Computed values

According to r2SCAN, Ni<sub>2</sub>Si in contact with ZnS(001) has an interfacial energy σ of 1.47 J m-2.

According to r2SCAN, ScSi in contact with Ge(111) has an interfacial energy σ of 0.187 J m-2.

At the r2SCAN level, ZrSi<sub>2</sub> in contact with CdTe(001) shows an interfacial energy σ of 0.0499 J m-2.

At the r2SCAN level, Tl on Ga2AsP(001) shows an interfacial energy σ of 0.790 J m-2.

According to r2SCAN, Y<sub>3</sub>Si<sub>5</sub> in contact with SiGe(110) has an interfacial energy σ of 0.521 J m-2.

At the r2SCAN level, Hf in contact with Ge(111) shows an interfacial energy σ of -0.968 J m-2.

According to r2SCAN, PtGa<sub>2</sub> in contact with InGaP<sub>2</sub>(001) has an interfacial energy σ of 0.547 J m-2.

According to r2SCAN, ZrGe<sub>2</sub> in contact with CdTe(001) has an interfacial energy σ of 0.280 J m-2.

According to r2SCAN, NiSi2 on Si(110), with segregated Al has an interfacial energy σ of 0.610 J m-2.

According to r2SCAN, LaSi on AlP(110) has an interfacial energy σ of 0.0228 J m-2.

At the r2SCAN level, Re in contact with GaAs(110) shows an interfacial energy σ of 1.73 J m-2.

According to r2SCAN, Zr5Si3 on InGaP2(001) has an interfacial energy σ of -0.473 J m-2.